Simulation summary

Zn₂IrMg₄ [R-3m, No. 166]; r²SCAN; interband ε2 (3 eV) 12; interband ε2 (5 eV) 5.6
PdCu5Ge2 [Pbam]; r²SCAN; interband ε2 (3 eV) 7.8; interband ε2 (5 eV) 7.7
BiZr₈ [I4/mmm, No. 139]; r²SCAN; interband ε2 (3 eV) 16; interband ε2 (5 eV) 8.0
PdLa₅ [Cmmm, No. 65]; r²SCAN; interband ε2 (0.5 eV) 108; interband ε2 (0.75 eV) 73; interband ε2 (1 eV) 50; interband ε2 (1.25 eV) 37; interband ε2 (1.5 eV) 31; interband ε2 (2 eV) 20
InAuZrHf [P4mm, No. 99]; r²SCAN; interband ε2 (0.5 eV) 64; interband ε2 (0.75 eV) 44; interband ε2 (1 eV) 40; interband ε2 (1.25 eV) 29; interband ε2 (1.5 eV) 21; interband ε2 (2 eV) 12
BiSbTe₂ [P3m1, No. 156]; r2SCAN+rVV10; interband ε2 (3 eV) 22; interband ε2 (5 eV) 5.2
Hf2NiGe2 [C2/m]; r²SCAN; interband ε2 (0.5 eV) 59; interband ε2 (0.75 eV) 35; interband ε2 (1 eV) 29; interband ε2 (1.25 eV) 22; interband ε2 (1.5 eV) 21; interband ε2 (2 eV) 21
Ir₁₂Ca₂Si₇ [P-6, No. 174]; r²SCAN; interband ε2 (3 eV) 16; interband ε2 (5 eV) 8.4
ZrNiAs2 [P4/nmm]; r²SCAN; interband ε2 (3 eV) 12; interband ε2 (5 eV) 9.3
RhHo₂Ge₂ [C2/m, No. 12]; r²SCAN; interband ε2 (3 eV) 12; interband ε2 (5 eV) 9.1
VW5Mo6 [Immm]; r²SCAN; interband ε2 (0.5 eV) 22; interband ε2 (0.75 eV) 26; interband ε2 (1 eV) 29; interband ε2 (1.25 eV) 29; interband ε2 (1.5 eV) 30; interband ε2 (2 eV) 24
NdNiSn [Pnma]; r²SCAN; interband ε2 (3 eV) 14; interband ε2 (5 eV) 9.5
Sn₆NiHo₂ [Cmmm, No. 65]; r²SCAN; interband ε2 (0.5 eV) 53; interband ε2 (0.75 eV) 49; interband ε2 (1 eV) 33; interband ε2 (1.25 eV) 30; interband ε2 (1.5 eV) 32; interband ε2 (2 eV) 23
ScMg15 [P-6m2]; r²SCAN; interband ε2 (0.5 eV) 213; interband ε2 (0.75 eV) 125; interband ε2 (1 eV) 64; interband ε2 (1.25 eV) 38; interband ε2 (1.5 eV) 22; interband ε2 (2 eV) 14
BaSr2Ag3 [P4/mmm]; r²SCAN; interband ε2 (0.5 eV) 27; interband ε2 (0.75 eV) 7.4; interband ε2 (1 eV) 5.2; interband ε2 (1.25 eV) 5.3; interband ε2 (1.5 eV) 4.1; interband ε2 (2 eV) 8.3
C15 Pt₂La; r²SCAN; interband ε2 (3 eV) 18; interband ε2 (5 eV) 9.7
AgRuY₂ [P4/mmm, No. 123]; r²SCAN; interband ε2 (0.5 eV) 37; interband ε2 (0.75 eV) 24; interband ε2 (1 eV) 25; interband ε2 (1.25 eV) 23; interband ε2 (1.5 eV) 18; interband ε2 (2 eV) 13
PtAu2Zn3 [C2/c]; r²SCAN; interband ε2 (0.5 eV) 56; interband ε2 (0.75 eV) 26; interband ε2 (1 eV) 21; interband ε2 (1.25 eV) 16; interband ε2 (1.5 eV) 11; interband ε2 (2 eV) 18
SnNi₄Sr₂Sb₃ [P-4m2, No. 115]; r²SCAN; interband ε2 (0.5 eV) 56; interband ε2 (0.75 eV) 26; interband ε2 (1 eV) 24; interband ε2 (1.25 eV) 15; interband ε2 (1.5 eV) 13; interband ε2 (2 eV) 8.7
TmPdAs [Pnma]; r²SCAN; interband ε2 (3 eV) 15; interband ε2 (5 eV) 8.4
SnGa₂Y₂ [P4/mbm, No. 127]; r²SCAN; interband ε2 (3 eV) 15; interband ε2 (5 eV) 7.3
In₂AgSc [P4/mmm, No. 123]; r²SCAN; interband ε2 (0.5 eV) 29; interband ε2 (0.75 eV) 34; interband ε2 (1 eV) 24; interband ε2 (1.25 eV) 21; interband ε2 (1.5 eV) 19; interband ε2 (2 eV) 21
CuLuSi [P6₃/mmc, No. 194]; r²SCAN; interband ε2 (0.5 eV) 7.1; interband ε2 (0.75 eV) 24; interband ε2 (1 eV) 58; interband ε2 (1.25 eV) 35; interband ε2 (1.5 eV) 22; interband ε2 (2 eV) 19
AlPtY₂ [P2₁/m, No. 11]; r²SCAN; interband ε2 (0.5 eV) 60; interband ε2 (0.75 eV) 53; interband ε2 (1 eV) 40; interband ε2 (1.25 eV) 29; interband ε2 (1.5 eV) 22; interband ε2 (2 eV) 13
TaAuZn2 [P4/mmm]; r²SCAN; interband ε2 (3 eV) 13; interband ε2 (5 eV) 9.1
PdMoNb₁₄ [P4/mmm, No. 123]; r²SCAN; interband ε2 (0.5 eV) 74; interband ε2 (0.75 eV) 57; interband ε2 (1 eV) 47; interband ε2 (1.25 eV) 43; interband ε2 (1.5 eV) 36; interband ε2 (2 eV) 27
InAu₄Pd [C2/m, No. 12]; r²SCAN; interband ε2 (3 eV) 9.7; interband ε2 (5 eV) 5.7
Pd₂CaAs₂ [P4/mmm, No. 123]; r²SCAN; interband ε2 (3 eV) 8.6; interband ε2 (5 eV) 6.6
Al₅Sc [Cmmm, No. 65]; r²SCAN; interband ε2 (3 eV) 19; interband ε2 (5 eV) 7.0
Ga₄Ag [Cmcm, No. 63]; r²SCAN; interband ε2 (3 eV) 13; interband ε2 (5 eV) 3.6
Sn₃Rh₉Y₃B₂ [P-62m, No. 189]; r²SCAN; interband ε2 (3 eV) 12; interband ε2 (5 eV) 10
CuIr₂Rh₉ [P4/mmm, No. 123]; r²SCAN; interband ε2 (0.5 eV) 249; interband ε2 (0.75 eV) 160; interband ε2 (1 eV) 93; interband ε2 (1.25 eV) 65; interband ε2 (1.5 eV) 48; interband ε2 (2 eV) 32